According to MS1, Zn substituting for Pd in ZrPdSi (Pnma) (1 in 8) (remark: doubtful: it includes the strain energy of another functional's geometry) has an energy of substitution of 1.70 eV. According to HSE06, Se replacing Ni (Se_{Ni}) in Ni2SiO4 (Fd-3m) (1-in-8 replacement) has an energy of substitution of 6.38 eV. According to r2SCAN+SOC, Tl replacing Al (Tl_{Al}) in Ti4Al (C2/c) (1-in-6 replacement) (remark: doubtful: it includes the strain energy of another functional's geometry) has an energy of substitution of 0.90 eV. According to PBEsol, Te replacing Se (Te_{Se}) in RbCo2Se2 (I4/mmm) (1-in-10 replacement) has an energy of substitution of 0.62 eV. According to PBEsol, As replacing Si (As_{Si}) in Ca2Pt6Si3 (P31m) (1-in-9 replacement) has an energy of substitution of 0.75 eV. At the HSE06 level, Ag replacing Pd (Ag_{Pd}) (site 1 of 4) in Hf2Pd9Sn (P4/mmm) (1-in-18 replacement) (remark: doubtful: it includes the strain energy of another functional's geometry) shows an energy of substitution of 1.29 eV. At the r2SCAN level, Mg replacing Li (Mg_{Li}) (4-fold site) in ordered K0.4Li0.6I (C2/m) (1-in-9 replacement) shows an energy of substitution of 2.53 eV. According to PBEsol, Pt replacing Pd (Pt_{Pd}) (site 1 of 3) in Ca6Pd5 (C2/m) (1-in-15 replacement) has an energy of substitution of -0.55 eV.